DFT (LDA) predicts that Mn₃Ge (Pm3̄m, cubic) (120° spin structure) has an average DOS within approximately ±0.2 eV of the Fermi level of 0.945 states/eV per atom, an average Fermi velocity of 1.931 10⁵ m/s and a largest local magnetic moment (spin contribution) of 2.192 μ_B. As measured, Mn3Ge (hexagonal, P63/mmc) has an ordered moment of 2 μB (for Mn, neutron diffraction). r2SCAN-L gives Sn₂RuNiLa (P4/nmm, tetragonal) (remark: doubtful: it includes the strain energy of another functional's geometry) an E_f of -0.5 eV atom⁻¹. M05-2X predicts that C₁₈H₁₀I₂O₂S₂ (P2₁/c, monoclinic) has a calculated smallest direct gap of 4.305 eV. HSEsol gives PdCo₂Fe₉ (P4/mmm, tetragonal) an average DOS within approximately ±0.4 eV of the Fermi level of 0.319 states/eV per atom, a DOS spin polarization near EF of -33.37 % and a largest local magnetic moment (spin contribution) of 3.164 μ_B. rMGGAC predicts that CdGeI₄ (C2/m, monoclinic) (external pressure of 8 GPa) has a calculated energy band gap of 2.1 eV. hybrid DFT (HSE06) gives CaGe₂S₃ (P3̄m1, trigonal) an elastic stiffness coefficient c33 of 114.0 GPa, an elastic stiffness coefficient c44 of 58.98 GPa, a νH of 0.221, a longitudinal sound speed in the polycrystalline material of 5.864 km/s, a polycrystalline transverse sound velocity of 3.510 km/s and a Debye temperature from elastic constants of 418.3 K. DFT (r2SCAN) predicts that NiFeF₆ (R3̄, rhombohedral) has a calculated energy band gap of 0.0 eV. DFT (r2SCAN) gives Al₆Ta₃Hf₂ (Cmmm, orthorhombic) a mean atomic volume of 17 A^3/atom. DFT-PBEsol gives Nb2Mo5 (C2/m) (+1.5% biaxial strain in the (001) plane) a calculated energy band gap of 0.0 eV. LAK gives WMnCaO₆ (P312, trigonal) a net magnetic moment μ of 0.3 μB per atom. DFT-PBEsol gives ZnLaGe (P6₃/mmc, hexagonal) a bulk elastic modulus of 80 GPa. MACE-MPA-0 (machine-learned potential) gives U₂N₂Te (P3̄m1, trigonal) a lowest q = 0 optical phonon frequency ν_opt (minus sign if imaginary) of 86.79 cm⁻¹. hybrid DFT (HSE06) predicts that Ti₂SnSrO₆ (R3, rhombohedral) has a calculated energy band gap of 3.3 eV. DFT (r2SCAN) gives Ni₃PdTi₂ZrP₄ (Pm, monoclinic) ((001) in-plane biaxial strain of -1.5%) a mean atomic volume of 14 A^3/atom. MACE-MPA-0 (machine-learned potential) predicts that Pt₃ZrGe₂Si₂ (Pm, monoclinic) has a Voigt–Reuss–Hill shear modulus of 32.07 GPa, a Hill Young's modulus EH of 88.60 GPa, a νH of 0.382, a longitudinal sound speed in the polycrystalline material of 3.918 km/s, a polycrystalline transverse sound velocity of 1.714 km/s and a Debye temperature from elastic constants of 225.5 K. DFT (r2SCAN) predicts that Pb2STe (R3m) (-0.5% biaxial strain in the (0001) plane) has a unit-cell parameter a of 4.401 Å, a c of 86.94 Å, a ρ_calc of 7.845 g cm⁻³, an avg. NN distance rNN of 3.082 Å, a shortest Te–neighbor distance in the first coordination shell of 3.224 Å and a distance from Te to its farthest first-shell neighbor of 3.232 Å.